With DFT-PBEsol, we obtain for the CuPbF4 (010) surface in #12 (8.6-Å-thick slab) a γ_surf of 0.38 J m⁻².
Calculations on the Heusler SnPd2Ti (110) surface (9.0-Å-thick slab) with r²SCAN+D3(BJ) yield a γ_surf of 1.75 J m⁻².
Calculations on a neutral Ti-on-Sn antisite in Ti2NbSn in P4/mmm (32-atom cell) with rev-vdW-DF2 yield a density of states within about 0.4 eV of the Fermi energy of 1.028 states/eV per atom.
Calculations on a two-dimensional (2D) nanosheet of TiZr3Te8 in #166 (N = 2 layers) with HSE06+D3(BJ) (remark: doubtful) yield a density of states within about 0.2 eV of the Fermi energy of 0.131 states/eV per atom.
Calculations on Te substituting for Se in MgZn5S5Se in P3m1 (1 in 4) with PBEsol+D3(BJ) (remark: doubtful: it includes the strain energy of another functional's geometry) yield a ΔE_sub of 1.06 eV.
Calculations on Ga2ZnMgBa in #119 with DFT (LDA) yield a density of states within about 0.2 eV of the Fermi energy of 0.459 states/eV per atom.
Calculations on a neutral vacant hafnium site (Va_Hf) in Ta3HfC4 in #65 (relative to the pure elements, supercell of 32 atoms) with DFT-r2SCAN yield a formation energy E_f of 5.14 eV.
With HSEsol, we obtain for the SnPb3O6 (11-20) surface in #148 (5.9-Å-thick slab) a calculated minimum direct band gap of 2.561 eV.
Calculations on the Ni2ScGe3 (101) surface in #139 (7.7-Å-thick slab) with DFT (LDA) yield a density of states within about 0.2 eV of the Fermi energy of 0.653 states/eV per atom.
With vdW-DF3-opt1, we obtain for CuAu4Pd3 in #12 a density of states within about 0.2 eV of the Fermi energy of 0.411 states/eV per atom.
Calculations on neutral selenium on the antimony site (Se_Sb) (site 1 of 2) in K2Sb2SeTe3 in #1 (32 atoms per supercell) with DFT (LDA) (remark: doubtful) yield a net spin magnetic moment per cell of 0.000 μB and a maximum spin magnetic moment on a single atom of 0.000 μB.
Calculations on the SnAu8 (001) surface in #139 (4.1-Å-thick slab) with DFT-HSE06 yield an electron work function of 4.97 eV.
Calculations on the Cu6Pd5Fe (001) surface in #71 (5.7-Å-thick slab) with GAM (remark: doubtful: it includes the strain energy of another functional's geometry) yield a γ_surf of 1.21 J m⁻².
With DFT-r2SCAN, we obtain for the Ag2Pt (001) surface in #10 (12.3-Å-thick slab) a γ_surf of 1.26 J m⁻².
With rev-vdW-DF2, we obtain for Sc2Se3 in P-3m1 an average electron effective mass of 0.57 m₀.
Calculations on rhodium replacing silicon (Rh_Si) in FeSi2 in #123 (1 out of 16) with DFT-PBEsol yield a density of states within about 0.4 eV of the Fermi energy of 0.416 states/eV per atom.